Calculated properties

Compound & Symmetry & System & Functional & Remark & Result \\
\hline
stepped Nb(110) surface with a single Zn adatom at a close-packed step & - & - & transition-state theory on RPBE with PBEsol's prefactor & the same calculation in r2SCAN+rVV10 missed its lab check on barriers; the slab's magnetism may be an artefact & hopping rate per path along the step edge, at its foot, at 25 °C 7.5e+08 s⁻¹; hopping rate per path along the step edge, at its foot, at 100 °C 3.7e+09 s⁻¹; hopping rate per path along the step edge, at its foot, at 250 °C 2.3e+10 s⁻¹; hopping rate per path along the step edge, at its foot, at 400 °C 6.5e+10 s⁻¹ \\
hexagonal Pd$_2$Si & P$\bar{6}$2m, No. 189 & diffusion of interstitial Na & optB86b-vdW on r2SCAN geometries & not checked against measurements & E$_m$ along [001] 2.50 eV; solution energy at the highest saddle point, relative to bulk Na 3.76 eV \\
amorphous InGaZnO$_4$ & - & Ga atom (bonded to 5 O; 3.16 Å from the defect) at an O vacancy with one H 2.3 Å away (charge -1; as H on metal; the missing O was bonded to 3 In and 1 Ga; the metals nearest to the vacant site are In at 1.9 Å, In at 1.9 Å, Ga at 2.1 Å, In at 2.6 Å and Ga at 3.6 Å) & LAK on r2SCAN geometries & such values missed their lab check; a learned potential made the glass; it may ionize in a larger cell; metals trap two of the electrons, and in HSE06 such forms are almost never as stable as charge +1 & ⁷¹Ga C_Q -21.9 MHz \\
atomic sulfur occupying a subsurface interstice of silicon/titanium-terminated Ti$_5$Si$_3$(0001) & - & 2.1 S atoms/nm², most stable site 2.15 to 4.3 Å deep & rev-vdW-DF2 & - & S z-coordinate relative to the top atoms of the clean slab (positive towards vacuum) -3.81 Å; d$_{min}$(S–Ti) 2.35 Å; net Bader charge of S -1.41 e \\
ZrHfO$_4$ & Pc, No. 7 & Ta on the Hf site neighboring N on the O site, polar orthorhombic phase, Hf and Zr in alternate (001) planes, charge -1, spin 1/2, on the O site with 2 Hf and 2 Zr at a mean 2.19 Å, about C1 symmetry, nucleus: Ta with 1 N at 2.03 Å and 6 O at 2.06 to 2.35 Å, part of the defect and with the most spin & HSE & transition-metal guests' couplings missed their lab check; the orbital term is left out, and may be large; the isotropic part lacks core polarization; in a test radical the isotropic part was over 25% off the all-electron value & dipolar hyperfine coupling constant of ¹⁸¹Ta (T in A∥ = a$_{iso}$ + 2T) -60.4 MHz \\
aqueous Zr-O scission with F⁻ as the etching species (Zr(OH)$_3$-OZr(OH)$_3$ cluster for ZrO$_2$) & - & 4 further explicit waters, etchant at 1 mol/L, a path on which the metal first binds the new group & ωB97M-V/C-PCM//B3LYP-D4 & this method missed its lab check; the metal has fewer neighbors than in many solids, so may react far more easily than its film; the metal may hold too few waters; ωB97M-V's barriers on metals are below measured ones; forms with a further bridge, which can be much lower, were left out & Gibbs free energy barrier at 25 °C (largest rise from the reactants or any preceding minimum) 54.1 kJ mol⁻¹; lg(k/s⁻¹) per bond from Eyring theory at 25 °C and c(etchant) = 1 mol/L 3.3 \\
decomposition of surface-bound N$_2$H$_4$ to surface-bound NH$_2$NH and H on Ru(0001) with 5.9 coadsorbed CH$_3$ per nm² & - & 1.02 nm² cell & harmonic transition-state theory on rev-vdW-DF2 & this method missed its lab check on clean surfaces' barriers & log10(k$_f$/s⁻¹) at 200 °C 7.3; log10(k$_f$/s⁻¹) at 300 °C 8.4; log10(k$_f$/s⁻¹) at 400 °C 9.1; log10 of the site-normalized backward rate constant in s⁻¹ at unit coverages, 300 °C 2.2 \\
near-interface V_Al, Si$_3$N$_4$ on the polar faces of Al$_{0.25}$Ga$_{0.75}$N & - & 1.4 Å into the Al0.25Ga0.75N from interface 2, the N face, (000-1), of Al0.25Ga0.75N against Si3N4, at a site bonded to 4 N & HSE & one site in one model & net magnetic moment (spin only) in charge state -3 0.00 Bohr magnetons; minimum N–N distance across the vacancy (q = -3) 2.88 Å \\